r2SCAN+rVV10 gives the (100) surface of KSrPS4 (Pnma) (ending in K over S) a surface formation energy of 0.2 J/m^2. r2SCAN meta-GGA gives the (201) surface of Tm4Ni2InGe4 (C2/m) (ending in Tm over Ge) a surface formation energy of 1.3 J/m^2. r2SCAN meta-GGA gives the (101̄1) surface of Mn₆ScGe₆ (P6/mmm, #191) (outermost layer 2 Ge, subsurface 3 Mn) a surface formation energy of 1.5 J/m^2. r2SCAN meta-GGA predicts that the (112̄0) surface of NASICON-type AgTi₂P₃O₁₂ (outermost layer 4 O, subsurface P and 2 P) has a surface formation energy of 1.0 J/m^2. r2SCAN meta-GGA predicts that the (010) surface of K3AuSn4 (Pmmn) (ending in K over Sn) has a surface formation energy of 0.3 J/m^2. r2SCAN meta-GGA gives the (010) surface of LiB₆C (Amm2, #38) (outermost layer Li, subsurface 2 B) a surface formation energy of 2.3 J/m^2. r2SCAN meta-GGA predicts that the (0001) surface of MgZn2-type Re₂Nd (outermost layer a half-occupied layer of Re, subsurface Nd) has a surface formation energy of 1.7 J/m^2. r2SCAN+U predicts that the (001) surface of CrMoO4F (P4/nmm) (ending in CrO4F over 2 Mo) has a surface formation energy of 0.4 J/m^2. r2SCAN+U predicts that the (101̄) surface of Fe₂Se₃O₁₂ (P2₁/c, #14) (outermost layer 3 O, subsurface O, Se and O) has a surface formation energy of 0.6 J/m^2. r2SCAN meta-GGA gives the (10-1) surface of Na3AlH6 (P21/c) (ending in H over H, H and Na3Al) a surface formation energy of 0.5 J/m^2. r2SCAN meta-GGA gives the (011) surface of Na₂S₂O₆·2H₂O (Pnma, #62) (outermost layer H, subsurface O) a surface formation energy of 0.2 J/m^2. r2SCAN meta-GGA gives the (010) surface of Hf₂BaO₅ (C2/m, #12) (outermost layer Hf2BaO5, subsurface Hf2BaO5) a surface formation energy of 1.1 J/m^2.